DFT results

## CaGeN (space group P4/nmm), neutral Ca-site vacancy (V_Ca), 24-atom supercell, elemental reference states
PBEsol results
formation energy E_f: 3.93 eV

## Ti4NbGa3 (space group I4/mmm), (100) surface, 10.9 Å film
r2SCAN results
work function: 4.55 eV

## Sn2Pb3Se5S (space group C2/m)
optB88-vdW results
remark: doubtful: it includes the strain energy of another functional's geometry
formation energy per atom: -0.50 eV atom⁻¹

## Ag2CuAl2 (space group R3m), Ni atom occupying a Cu lattice site (Ni_Cu), on 1 of 7 sublattice sites
r2SCAN+rVV10 results
electronic density of states near the Fermi level (within about 0.4 eV): 0.297 states/eV per atom

## CaMo2Ge2C (space group P4/mmm)
PBEsol results
electronic density of states near the Fermi level (within about 0.4 eV): 0.487 states/eV per atom

## V5RhPt4 (space group P4/mmm), Zn atom occupying a Pt lattice site (Zn_Pt) (site 1 of 2), 25% Zn substitution
vdW-DF-cx results
electronic density of states near the Fermi level (within about 0.4 eV): 0.864 states/eV per atom

## VW3N4 (space group Imm2)
SevenNet-l3i5 (machine-learned potential) results
atomic volume: 10.1 Å3/atom

## Mg2AgAuIn2Te6 (space group P1)
PBEsol results
formation energy per atom: -0.38 eV atom⁻¹